Simulation summary

## tetragonal Mg5Hf3(110) (P4/mmm), 4.4 Å film
MS0 results
DOS within ~0.2 eV of EF: 0.776 states/eV per atom

## Ag2Sn, (100) thin film, about 7 Å thick, with Bi for the outermost Sn
N12 results
remark: doubtful
DOS within ~0.2 eV of EF: 0.283 states/eV per atom

## hexagonal CaPd2Sn(10-10) (P6_3/mmc), 7.9 Å film
HSE12 results
DOS within ~0.2 eV of EF: 0.325 states/eV per atom

## NaZrS2 (R-3m), (11-20) surface, 7.2 Å film
r²SCAN results
DOS within ~0.2 eV of EF: 0.353 states/eV per atom

## cubic TiRhCoZn(110) (F-43m), 4.2 Å film
HSE results
DOS within ~0.2 eV of EF: 0.501 states/eV per atom

## orthorhombic Ti5C4O(001) (Immm), 7.6 Å film
r²SCAN results
DOS within ~0.2 eV of EF: 0.236 states/eV per atom

## hexagonal Hf3Ir3GaGe2(10-10) (P-62m), 22.5 Å film
HSE results
DOS within ~0.2 eV of EF: 0.327 states/eV per atom

## tetragonal Nb3IrPt2(101) (P4/mmm), 5.5 Å film
HSE results
DOS within ~0.2 eV of EF: 0.704 states/eV per atom

## tetragonal Zr2Ni2Ag(101) (P4/mbm), 8.9 Å film
GGA-PBEsol results
DOS within ~0.2 eV of EF: 0.891 states/eV per atom

## ZrTiC2 (R-3m), (11-20) surface, 4.8 Å film
r2SCAN+rVV10 results
remark: doubtful
DOS within ~0.2 eV of EF: 0.475 states/eV per atom

## cubic CoNiZnGe(110) (F-43m), 4.0 Å film
BEEF-vdW results
DOS within ~0.2 eV of EF: 1.037 states/eV per atom
near-EF spin polarization: -21.54 %
maximum atom-resolved spin moment: 0.763 μ_B

## orthorhombic Hf2Zr3Rh3(100) (Immm), 6.8 Å film
HSEsol results
DOS within ~0.2 eV of EF: 0.724 states/eV per atom

## hexagonal MoNi5(10-10) (P-62m), 3.8 Å film
r2SCAN+rVV10 results
DOS within ~0.2 eV of EF: 1.563 states/eV per atom

## tetragonal Ni3B (trinickel boride) (I-4), (100) facet, 8.3 Å film
HSE results
DOS within ~0.2 eV of EF: 0.399 states/eV per atom

## tetragonal Hf2FeIn(110) (P4/mmm), 4.3 Å film
HISS results
DOS within ~0.2 eV of EF: 0.598 states/eV per atom

## Ti4RuAg (P4/mmm), (110) surface, 4.2 Å film
HSEsol results
DOS within ~0.2 eV of EF: 0.634 states/eV per atom